* one Cu atom on free-standing single-layer 1H-MoS2 with 2 S vacancies at nearest separation across the two faces, at +4% (tensile) biaxial strain: rev-vdW-DF2 on r2SCAN+rVV10 geometries (remark: not checked against measurements; leaving the opening costs more) activation energy for penetration of the sheet from the site where it lands 1.04 eV
* single Na adatom on a free-standing pristine 1T-SnS2 monolayer: RPBE on r2SCAN+rVV10 geometries (remark: not checked against measurements) activation energy for penetration of the sheet from the site where it lands 3.28 eV
* single Cr atom on freestanding 1H-MoS2 monolayer with two adjacent S vacancies in the top S layer: rev-vdW-DF2 on r2SCAN+rVV10 geometries (remark: not checked against measurements; assumes that the spin changes freely) permeation barrier through the sheet from the upper side, relative to the adsorption site where the atom lands 2.46 eV, out-of-plane diffusion barrier across the sheet from the bottom side, from the landing site 1.52 eV
* isolated In atom on substrate-free 1H-MoSe2 single layer with two side-by-side through-thickness Se divacancies: RPBE on r2SCAN+rVV10 geometries (remark: not checked against measurements; leaving the opening costs more) activation energy for penetration of the sheet from the site where it lands 1.08 eV
* one Y atom on free-standing pristine monolayer 1T-SnS2: r2SCAN+rVV10 (remark: not checked against measurements; a lower path may be missing; a trap on the path costs more to leave) activation energy for penetration of the sheet from the site where it lands 2.19 eV
* isolated O atom on suspended pristine monolayer h-BN: HSE06-D3(BJ) on r2SCAN+rVV10 geometries (remark: r2SCAN+rVV10 missed the one such barrier measured; bonds of the sheet break open; the atom probably desorbs more easily than it passes; partly strain, at r2SCAN+rVV10's lattice constant) barrier to cross the sheet from the site where it first adsorbs 3.72 eV
* lone bismuth adatom on suspended monolayer 1H-TaS2 with one oxygen dopant replacing an S atom of the upper face: r2SCAN+rVV10 on rev-vdW-DF2 geometries (remark: not checked against measurements; noisy, as this method makes the sheet falsely magnetic) permeation barrier through the sheet from the upper side, relative to the adsorption site where the atom lands 5.22 eV, out-of-plane diffusion barrier across the sheet from the bottom side, from the landing site 5.26 eV
* single Co adatom on a free-standing pristine 1T-TiS2 monolayer: HSE06+rVV10 on r2SCAN+rVV10 geometries (remark: not checked against measurements) activation energy for penetration of the sheet from the site where it lands 2.16 eV
* single Li atom on freestanding 1T-HfS2 monolayer with two S vacancies at nearest sites on opposite faces: RPBE on r2SCAN+rVV10 geometries (remark: not checked against measurements) activation energy for penetration of the sheet from the site where it lands 2.02 eV
* single Rh atom on free-standing graphene with a V4 pore formed by removing a C atom together with its three nearest neighbours, 6 rim atoms each capped by one H: rev-vdW-DF2 on r2SCAN+rVV10 geometries (remark: not checked against measurements; leaving the opening costs more) activation energy for penetration of the sheet from the site where it lands 0.41 eV
* one Ni atom on free-standing monolayer h-BN with a single N vacancy: HSE06+rVV10 on r2SCAN+rVV10 geometries (remark: not checked against measurements; leaving the opening costs more) permeation barrier through the sheet from the upper side, relative to the adsorption site where the atom lands 2.76 eV, out-of-plane diffusion barrier across the sheet from the bottom side, from the landing site 2.76 eV
* lone tungsten (W) atom on free-standing pristine monolayer 1H-WSe2, lattice stretched 4% in both in-plane directions: r2SCAN+rVV10 (remark: not checked against measurements; the top is a crossing of two electronic states; a trap on the path costs more to leave; assumes that the spin changes freely) activation energy for penetration of the sheet from the site where it lands 0.21 eV